Q: What does DFT-PBEsol give for the (112̄0) surface of indium aluminum phosphide In₃Al₂P₅ (R3m, No. 160) (6.1 Å film)?
A: The VBM depth below vacuum is 5.43 eV.

Task: estimate the SevenNet-l3i5 (machine-learned potential) result for Hf3VO8 (C2/m).
Answer: bulk elastic modulus 212 GPa

Q: What does PET-OMat-S (machine-learned potential) give for a neutral H interstitial in SrCu2S2 (I4/mmm) (45-atom cell, from the pure elements)?
A: The formation energy E_f is 1.50 eV.

Q: What does DFT-r2SCAN give for Ge₂O₁₂SiSn₃ (P2, No. 3) (remark: doubtful: the cell and its end members may not have kept one structure)?
A: The ΔE_mix vs. P2 SnSiO₄ and P2 SnGeO₄ is 3.414 meV per atom.

In the lab, the (111) surface of Ni (Fm-3m) shows a work function of 5.42 eV ((111) face, photoemission).
Task: estimate the DFT-PBE result for the (111) surface of nickel (Ni) (10.2 Å film).
Answer: work function Φ 5.03 eV

In experiments on CdTe (F-43m), the electron affinity is 4.28 eV (p-type).
Task: estimate the DFT-PBE result for a (101̄0)-oriented wurtzite cadmium telluride surface (P6₃mc, No. 186) (16.2 Å film).
Answer: conduction band minimum below the vacuum level 4.22 eV

Q: What does DFT-r2SCAN give for the Ni-Ag compound NiAg₃ (Pm3̄m, No. 221)?
A: The mean carrier speed at the Fermi energy is 5.250 10⁵ m/s.

Q: What does DFT-PBE give for the (111) surface of Au (Fm-3m) (12.0 Å film)?
A: The density of electronic states g(E) within roughly 0.2 eV on either side of the Fermi level is 0.311 states/eV per atom.

Q: What does DFT-PBE give for the Y(Sr) defect in CFKO₃Sr (Amm2, No. 38) (under +2% of biaxial strain in the (11-20) plane, 1 in 4)?
A: The lattice constant a is 4.862 Å, the b lattice parameter is 5.177 Å, the c-axis lattice parameter is 9.411 Å, the average of the 8 shortest interatomic distances from the doping site is 2.434 Å and the change in cell volume per atom is -1.275 %.

Task: estimate the DFT-PBEsol result for the Ni(Pd)× defect in Y-Pd-Ni-Bi compound Y₂PdNiBi₂ (R3m, No. 160) (24-atom cell, from the pure elements).
Answer: formation energy E_f 0.75 eV

Q: What does DFT-PBEsol give for an atomically thin sheet of hafnium zirconium tin selenide HfZrSn₂Se₈?
A: The ⟨dNN⟩ is 2.675 Å, the distance between the outermost atomic planes is 3.175 Å, the lattice constant a is 7.475 Å, the b lattice parameter is 13.26 Å, the avg. distance from Zr to its 6 NNs is 2.690 Å and the avg. distance from Hf to its 6 NNs is 2.671 Å.

Task: estimate the r²SCAN+D3(BJ) result for Sn3ZnO4 (Pmm2).
Answer: theoretical lowest direct bandgap 1.900 eV

Q: What does DFT-PBEsol give for the V(O)× defect (next to 2 Ge and 1 Sn) in GeO₄Sn (Pnc2, No. 30) (24-atom cell, from the pure elements)?
A: The formation energy E_f is 4.13 eV.

As measured, bulk Al (Fm-3m) has a band gap of 0 eV (a metal, no gap).
Q: What does DFT-PBEsol give for the (001) surface of aluminum (Al) (6.0 Å film)?
A: The theoretical bandgap energy is 0.00 eV.

Task: estimate the DFT-PBEsol result for the V(Na)× defect (site 1 of 2) in sodium lithium fluoride Na₄LiF₅ (R3̄m, No. 166) (30-atom cell).
Answer: net spin magnetisation per cell 1 Bohr magnetons and maximum local spin moment 0.140 Bohr magnetons

Q: What does PBE+D4 give for InSbSe3 (R3m)?
A: The hole effective mass (harmonic mean over directions) is 0.356 mₑ, the polycrystalline shear modulus in the Voigt-Reuss-Hill approximation is 18.35 GPa, the isotropic Young's modulus in the Voigt–Reuss–Hill (VRH) scheme is 47.55 GPa, the elastic constant C11 is 86.96 GPa and the elastic constant C12 is 35.42 GPa.

Q: What does DFT-PBEsol give for the (10-10) surface of K2Pb2Si2O7 (P-3) (9.9 Å film)?
A: The conduction band minimum below the vacuum level is 1.42 eV.

Q: What does DFT-PBE give for the (111) surface of Co-Cu compound CoCu₃ (Pm3̄m, No. 221) (4.1 Å film)?
A: The density of electronic states g(E) within roughly 0.2 eV on either side of the Fermi level is 1.134 states/eV per atom, the spin polarisation in the vicinity of the Fermi level is -71.25 % and the maximum local spin moment is 1.561 Bohr magnetons.

Task: estimate the DFT-r2SCAN result for a (110)-oriented L10 CuNi surface (12.2 Å film).
Answer: surface energy 2.20 J m⁻²

Q: What does DFT (LDA) give for Ti3Ni3Cd2Si (Amm2) (remark: doubtful: it includes the strain energy of another functional's geometry)?
A: The ΔE_mix vs. P6̄2m TiNiCd and P6̄2m TiNiSi is -31.94 meV per atom.

Task: estimate the TPSS result for the F(O) defect (4-fold site) in monoclinic hafnium dioxide (12.5% F).
Answer: net spin magnetisation per cell 1 Bohr magnetons and maximum local spin moment 0.212 Bohr magnetons

Task: estimate the DFT-PBEsol result for a (112̄0)-oriented NaSbSeTe surface (R3m, No. 160) (6.3 Å film).
Answer: VBM depth below vacuum 4.62 eV

Task: estimate the DFT-PBEsol result for AlAsGa₄P₄ (Imm2, No. 44).
Answer: lowest q = 0 optical phonon frequency ν_opt (minus sign if imaginary) 65.93 cm-1, mean clamped-ion dielectric constant 10.62 and long-wavelength refractive index n∞ averaged over polarisation directions 3.258

Q: What does DFT-PBE give for the (010) surface of ZrTiSi2 (Pmc21) (5.1 Å film)?
A: The work function Φ is 4.01 eV.

Task: estimate the DFT (LDA) result for the (100) surface of TaW (Cmmm) (8.0 Å film).
Answer: density of electronic states g(E) within roughly 0.2 eV on either side of the Fermi level 0.939 states/eV per atom

Task: estimate the DFT-PBEsol result for Se substituting for S (next to 2 Hg and 2 Mn) in MnHg2S3 (I-4m2) (1 in 12).
Answer: net spin magnetisation per cell 0.000 Bohr magnetons and maximum local spin moment 3.802 Bohr magnetons

Q: What does DFT (LDA) give for AsIRh (P3m1, No. 156) (remark: doubtful: it includes the strain energy of another functional's geometry)?
A: The formation energy is -0.33 eV atom⁻¹.

Q: What does DFT-r2SCAN give for the (112̄0) surface of cadmium zinc sulfide CdZnS₂ (R3m, No. 160) (9.9 Å film)?
A: The conduction band minimum below the vacuum level is 3.87 eV.

Experimentally, MgF2 (P42/mnm) has a refractive index of 1.385 (at 546 nm) and a size of the birefringence of 0.012 (single crystal, at 589.3 nm). Experimentally, MgF2 (rutile, P42/mnm) has an electronic permittivity of 1.9.
Task: estimate the DFT (LDA) result for fluorite-type magnesium fluoride.
Answer: mean clamped-ion dielectric constant 2.126, long-wavelength refractive index n∞ averaged over polarisation directions 1.458 and birefringence Δn (ne − no) 0.000

Q: What does DFT-r2SCAN give for the Sn(Sb) defect (next to 1 Ga and 3 In) in AsGaIn₂Sb₂ (P3m1, No. 156) (1 in 8)?
A: The substitution energy is 0.80 eV.

Q: What does PET-OMat-S (machine-learned potential) give for Mo₂SSeTe₆W₂ (Cm, No. 8) (remark: doubtful: it includes the strain energy of another functional's geometry)?
A: The ΔE_mix vs. Imm2 WMoSTe₃ and Imm2 WMoSeTe₃ is -0.128 meV per atom.

Q: What does DFT-r2SCAN give for the scandium indium gallium oxide ScInGa₂O₆ (R3, No. 146)?
A: The mean atomic volume is 10.9 Å³/atom.